HSE06 hybrid DFT run on Ag5Li3 (P4/mmm), at 9 GPa finished: calculated band-gap energy = 0.00 eV
r2SCAN meta-GGA run on CoIn2S4 (I-4) finished: total magnetic moment per atom = 0.43 μB/atom
DFT (PBEsol) run on C49 TiSi2 (Cmcm) finished: average DOS within approximately ±0.2 eV of the Fermi level = 0.264 states/eV per atom
PET-MAD-S 1.6 (machine-learned potential) run on BaAgAlF6 (P312) finished: Voigt–Reuss–Hill shear modulus = 13.82 GPa, Hill Young's modulus E_H = 38.41 GPa, elastic tensor component C11 = 89.88 GPa, elastic tensor component C12 = 74.16 GPa, elastic tensor component C13 = 42.56 GPa, elastic tensor component C33 = 58.90 GPa
r²SCAN+rVV10 run on SrAuO2 (R-3m) finished: atomic volume = 19.7 Å^3/atom
WC run on BaLaTi2N5 (P4/mmm), +1.5% uniaxial strain along [001] finished: atomic volume = 14.1 Å^3/atom
DFT (PBEsol) run on Ba2CaSb2 (P-3m1) finished: elastic tensor component C33 = 50.07 GPa, elastic tensor component C44 = 14.64 GPa, Voigt-Reuss-Hill Poisson ratio ν_VRH = 0.343, longitudinal acoustic velocity (polycrystalline average) = 3.005 km/s, polycrystalline shear wave velocity = 1.470 km/s, Θ_D (elastic) = 144.5 K
MACE-MPA-0 (machine-learned potential) run on V3PdN (Pm-3m) finished: lowest optical phonon frequency at Γ (imaginary shown as negative) = 118.8 cm-1